Calculated properties

r2SCAN predicts that O impurity at the Σ5 (210)[001] symmetric tilt grain boundary in face-centered cubic Ag (one solute atom per 0.75 nm²) (remark: not checked against measurements) has a free-surface segregation energy from an interstitial site in bulk Ag (negative if bound), solute left where the cleavage finds it of -0.87 eV.